crystal	space group	theory	electron phonon coupling lambda	superconducting temperature [K]	superconducting temperature anisotropic [K]	superconducting temperature by McMillan's formula [K]	superconducting temperature by Allen and Dynes formula [K]	superconducting gap [meV]	experiment
V	Im-3m	DFT (r2SCAN)	1.75	25	25	22	25	5.0	electron–phonon coupling constant 0.6 (empirical, from tunnelling, Tc and specific heat), superconducting temperature 5.3 K (bcc)